Task: estimate the SevenNet-0 (machine-learned potential) result for In2GeSTe2 (space group P3m1).
Answer: Hill shear modulus 11.31 GPa, E_VRH 29.97 GPa, elastic stiffness c11 53.24 GPa, elastic stiffness c12 27.80 GPa, elastic stiffness c13 18.53 GPa and elastic stiffness c33 32.87 GPa

Q: What does PET-OMAD-S (machine-learned potential) give for Zn3RuPt2Zr3 (space group P-62m, hexagonal)?
A: The Hill shear modulus is 55.12 GPa, the E_VRH is 147.5 GPa, the elastic stiffness c11 is 239.5 GPa, the elastic stiffness c12 is 137.6 GPa, the elastic stiffness c13 is 122.4 GPa and the elastic stiffness c33 is 163.6 GPa.

Q: What does PET-MAD-S 1.6 (machine-learned potential) give for Ga6P3As2Sb (space group Pmm2, orthorhombic)?
A: The Hill shear modulus is 42.33 GPa, the E_VRH is 104.9 GPa, the Poisson's ratio (Voigt–Reuss–Hill average) is 0.239, the empirically estimated Vickers hardness is 6.392 GPa, the longitudinal wave speed cL in a polycrystal is 5.050 km/s and the polycrystalline shear wave velocity is 2.958 km/s.

Q: What does PET-OMat-S (machine-learned potential) give for MgNa2KH5 (space group Immm, orthorhombic)?
A: The Hill shear modulus is 18.39 GPa, the E_VRH is 44.44 GPa, the Poisson's ratio (Voigt–Reuss–Hill average) is 0.209, the longitudinal wave speed cL in a polycrystal is 5.798 km/s, the polycrystalline shear wave velocity is 3.518 km/s and the θD from elastic constants is 477.8 K.

Q: What does SevenNet-0 (machine-learned potential) give for Ti2CB (space group P-3m1, trigonal)?
A: The Hill shear modulus is 120.8 GPa, the E_VRH is 309.6 GPa, the elastic stiffness c11 is 376.1 GPa, the elastic stiffness c12 is 122.0 GPa, the elastic stiffness c13 is 194.2 GPa and the elastic stiffness c33 is 364.7 GPa.

Q: What does DFT (PBEsol) give for CuHg2GaTe3S (space group P1)?
A: The Hill shear modulus is 19.73 GPa, the E_VRH is 52.57 GPa, the highest Γ-point phonon frequency of the simulation cell is 312.4 1/cm, the E_mix (ref. CuHg2GaTe4 and CuHg2GaS4, both I-4) is 16.46 meV per atom, the Poisson's ratio (Voigt–Reuss–Hill average) is 0.332 and the longitudinal wave speed cL in a polycrystal is 3.334 km/s.

Q: What does PET-OMat-S (machine-learned potential) give for ordered Ta4Al0.5Ga0.5Ge (space group P422, tetragonal)?
A: The Hill shear modulus is 92.83 GPa, the E_VRH is 239.4 GPa, the highest Γ-point phonon frequency of the simulation cell is 397.9 1/cm, the E_mix (ref. Ta4AlGe and Ta4GaGe, both I422) is 0.078 meV per atom, the Poisson's ratio (Voigt–Reuss–Hill average) is 0.290 and the longitudinal wave speed cL in a polycrystal is 4.786 km/s.

Task: estimate the SevenNet-l3i5 (machine-learned potential) result for PtBaTe6 (space group P-1, triclinic).
Answer: Hill shear modulus 3.95 GPa, E_VRH 10.26 GPa, Poisson's ratio (Voigt–Reuss–Hill average) 0.299, longitudinal wave speed cL in a polycrystal 1.627 km/s, polycrystalline shear wave velocity 0.871 km/s and θD from elastic constants 82.14 K